DFT results

Crystal	Case	Functional	Remark	Result
a-In-Ga-O (cation ratio In:Ga = 3:1)	O atom (of a hydroxyl; neighbours Ga at 2.08 Å (which has 6 O), In at 2.14 Å (5 O), Ga at 2.16 Å (5 O); H at 0.992 Å; 0.99 Å from the defect) at interstitial H (charge +1; as a hydroxyl; nearest metals In at 2.6 Å, Ga at 2.6 Å, Ga at 2.7 Å, In at 2.9 Å and In at 2.9 Å)	LAK on r2SCAN geometries	such values missed their lab check; a learned potential made the glass	C_Q (e²qQ/h) of ¹⁷O -5.11 MHz; asymmetry η_Q of the quadrupole coupling tensor 0.39
charge-compensated La/Gd co-doped polar orthorhombic Hf0.5Zr0.5O2 (Pca2_1) with La on 6.25% and Gd on 6.25% of cation sites and vacancies on 3.12% of O sites	cell relaxed to zero stress, single Hf14Zr14La2Gd2O62 SQS, all units switched together through Pbcm, oxygen penetrating the cation planes	r2SCAN+rVV10	not checked against measurements	polarisation switching barrier 158.1 meV per formula unit; ΔE(reversed − initial), same dopant site occupancy 37.1 meV per formula unit; spontaneous polarisation along c, taken as half the switched charge 69.4 μC cm⁻²
SiH2(GeH3)-H + H2O2 + HCl in water, oxidation at the Si-H bond (cluster model of SiGe)	3 extra explicit H2O, preassociated etchant at 1 mol/L, concerted oxidation	B3LYP-D4/C-PCM	this method missed its lab check	free-energy increase ΔG at 25 °C between the two states identified by ωB97M-V as setting the barrier 114.4 kJ mol⁻¹
C diffusion along the Σ19 (331)[1-10] symmetric tilt grain boundary in fcc Cu	-	GGA-PBEsol	the same calculation in r2SCAN missed its lab check	activation energy for diffusion along [1-10] (including any defect formation energy) 0.41 eV; activation energy for diffusion along [11-6] (including any defect formation energy) 1.59 eV; minimum activation energy over directions, referenced to bulk diffusion -0.79 eV; activation energy in the easiest direction minus the bulk value, plus the segregation energy -1.77 eV
SiH3Cl* → SiH2Cl* + H* on the Si-terminated TaSi2(10-12) surface with 7.9 CH3/nm² preadsorbed	1.53 nm² of surface per periodic cell	harmonic transition-state theory on rev-vdW-DF2	this method missed its lab check on clean surfaces' barriers; the layer has a lower arrangement that the search missed; the surface itself rearranges; any barrier to entering the layer is left out	log10 of the unblocked reaction probability per gas-surface encounter at 300 °C (no blocking by the layer) -1.4
Ta2O5 with an amorphous structure	reaction Ta-O + CH3OH → Ta-OCH3 + H-O of one molecule with one Ta-O bond, for one representative 1.84 Å Ta–O bond, attacked Ta coordinated by 6 O, leaving O by 2 Ta, Ta–O–Ta angle 145°	r2SCAN on r2SCAN+rVV10 geometries	barely checked against measurements; a learned potential made the glass; other bonds change too; probably about 0.2 eV too low, to judge by coupled cluster on molecules; the search is unsure in glasses with a metal; the attacked bond doesn't fully break; includes a lasting rearrangement of the glass; a higher saddle may lie on the way; the search may have missed a lower form	relative TS energy ΔE_TS (w.r.t. the gas-phase reactant and guest-free glass) 2.34 eV
pristine bixbyite-type In2O3(111)	N atom (bonded to 2 C and Hf) of intact adsorbed HfCp(NMe2)3, at a coverage of 0.56/nm²	r2SCAN ΔSCF on r2SCAN+rVV10 geometries	not checked against measurements; at best metastable, as a reacted form is lower	core-level N 1s binding-energy shift relative to N bonded to 2 C and Hf in gaseous HfCp(NMe2)3, a mean over 3 such atoms -0.09 eV; initial-state part of the N 1s shift relative to N bonded to 2 C and Hf in gaseous HfCp(NMe2)3, a mean over 3 such atoms 0.96 eV; final-state contribution to the N 1s core-level shift vs. N bonded to 2 C and Hf in gas-phase HfCp(NMe2)3, averaged over 3 such atoms -1.05 eV
interstitial chlorine in amorphous indium zinc oxide (In:Zn = 1:1)	at a site where it relaxes in charge state -1 to a chloride ion with Cl–Zn bond lengths of 2.36, 2.51 and 2.69 Å, Fermi level at the CBM, relative to ½Cl2	DD-PBE0	a learned potential made the glass; not checked against measurements; one site in one model	charged-state formation energy (q = -1) -0.89 eV
gallium mononitride (GaN)	(Fe_Ga + P_N) complex, defect charge +1, total spin 2, approximate point group C3v	PBEsol on HSE06 geometries	may be spin-contaminated	combined contribution of all iron atoms to the net spin magnetisation 3.10 electrons; combined contribution of all gallium atoms to the net spin magnetisation 0.19 electrons; combined contribution of all nitrogen atoms to the net spin magnetisation 0.75 electrons; combined contribution of all phosphorus atoms to the net spin magnetisation -0.04 electrons
monoclinic hafnium(IV) oxide	(Sr_Hf + V_O) complex, global-minimum configuration found for each charge state	HSE	not checked against measurements	E(0/-1) - E_VBM 4.36 eV; d(E_T − E_V)/dp, 0/-1 level -2 meV/GPa; ∂(E_CBM − ε(0/-1))/∂P 2 meV/GPa
amorphous In-Ga-Zn oxide (In:Ga:Zn = 1:3:6)	O atom (bonded to 3 Zn; 3.97 Å from the defect) at interstitial H (charge -1; as a hydroxyl; nearest metals Zn at 2.6 Å, Zn at 2.7 Å, Zn at 2.9 Å, Ga at 3.0 Å and In at 3.2 Å)	r²SCAN	not checked against measurements; a learned potential made the glass; it may ionize in a larger cell; metals trap two of the electrons, and in HSE06 such forms are almost never as stable as charge +1; without the cell's charged background, about 0.2 eV higher per unit of positive charge; with the core hole its sign may differ	ΔE_B(O 1s, initial state) with respect to the pristine-film O average -0.64 eV; initial-state O 1s core-level binding energy shift relative to the same atom in the defect-free structure -0.04 eV
metathesis reaction SiH3N(CH3)2 + SiF4 → SiH2FN(CH3)2 + SiHF3 in the gas phase	-	transition-state theory with Eckart tunneling on PBE0-D3(BJ)//ωB97X-D3(BJ)	not checked against measurements	log10 of the high-pressure-limit rate constant (cm³ molecule⁻¹ s⁻¹) at 100 °C -32.4; log10 of the high-pressure-limit rate constant (cm³ molecule⁻¹ s⁻¹) at 200 °C -28.6; log10 of the high-pressure-limit rate constant (cm³ molecule⁻¹ s⁻¹) at 300 °C -26.2; log10 of the high-pressure-limit rate constant (cm³ molecule⁻¹ s⁻¹) at 400 °C -24.4